| Formula | Space group | Functional | Result |
|---|---|---|---|
| Y6FeBi2 | P-62m | r²SCAN+rVV10 | calculated E_gap 0.00 eV |
| SrCeCuSe₂S | Cmcm, No. 63 | r²SCAN+rVV10 | a-axis electron effective mass 0.49 m0; m_e* along b 0.80 m0; electron effective mass along c 1.2 m0 |
| MgRh₄Ga₃ | R3̄m, No. 166 | r²SCAN | absorptive part of the interband relative permittivity at 3 eV 13; absorptive part of the interband relative permittivity at 5 eV 4.7 |
| Sr₄CaTe₅ | I4/mmm, No. 139 | r²SCAN+rVV10 | B_0 37 GPa |
| Zr₂PdN | Cmcm, No. 63 | r²SCAN | spectral width of the hyperbolic regime 0.00 eV; avg. Im ε_inter for λ from 800 to 2500 nm 28 |
| BaFe(AsO₄)₂ | C2, No. 5 | r²SCAN+U | net magnetic moment μ 0.50 Bohr magnetons per atom |
| KLaSe₄ | P4/nbm, No. 125 | HSE06 | calculated E_gap 1.57 eV |
| Cu₂RhTeO₆ | P1̄, No. 2 | r²SCAN | distance between the nearest copper and oxygen atoms 1.88 Å; distance between the nearest tellurium and oxygen atoms 1.88 Å; distance between the nearest rhodium and oxygen atoms 1.98 Å |